{"compound": "slab model of the tetragonal HfO2 (101) surface (P42/nmc, free-standing, 6 cation layers)", "system": "indexed on a 3.6 × 3.6 × 5.2 Å cell, bare, doped with 2 N for O and 1 O vacancy per 45 Å² cell, dopants in the middle layers", "method": "LDA on r2SCAN+rVV10 geometries", "remark": "not checked against measurements; the doped film is only metastable", "dissolution energy of N from NH3 with formation of H2O [eV per N]": 2.949, "magnitude of the doping-induced change in the vacuum-level step [eV]": 0.30}